Calculated properties

- ruthenium oxide (Ru₃O) (space group P-31c): PBEsol ρ 10.95 g/cm³, mean nearest-neighbour distance 2.225 angstrom, lattice parameter along the a axis 4.630 angstrom, unit-cell parameter c 10.43 angstrom, average Ru-site bond length (2 nearest neighbors) 2.228 angstrom
- Li₆S₂ClI (space group P4/mmm): PBE ρ 2.196 g/cm³, mean nearest-neighbour distance 2.506 angstrom, lattice parameter along the a axis 4.659 angstrom, unit-cell parameter c 9.338 angstrom, average S-site bond length (6 nearest neighbors) 2.332 angstrom
- MgIr₂Sn intermetallic (space group Fm-3m): PBE ρ 13.59 g/cm³, mean nearest-neighbour distance 2.756 angstrom, lattice parameter along the a axis 6.365 angstrom, average Ir-site bond length (8 nearest neighbors) 2.756 angstrom
- HgZnBiCl (space group P3m1): PBE ρ 6.223 g/cm³, mean nearest-neighbour distance 2.629 angstrom, lattice parameter along the a axis 4.676 angstrom, unit-cell parameter c 7.193 angstrom, average Cl-site bond length (4 nearest neighbors) 2.930 angstrom